Calculated properties

activated complex through which Ta(CH₃)₃Cl₂ and Zn(C₂H₅)₂ exchange ligands in the gas phase to form Ta(C₂H₅)(CH₃)₂Cl₂ and Zn(C₂H₅)(CH₃), elementary reaction 2 of 2 in the spin-singlet route / ωB97X-D3(BJ) / interatomic distance R(Ta-C) for the bond cleaved during the reaction 2.39 angstrom / Mayer bond order of the Ta–C bond broken in the reaction 0.62 / interatomic distance R(Zn-C) for the bond cleaved during the reaction 2.49 angstrom / Mayer bond order of the Zn–C bond broken in the reaction 0.14 / Ta–C distance (bond formed in the reaction) 2.23 angstrom / Ta–C Mayer BO (bond made in the reaction) 0.95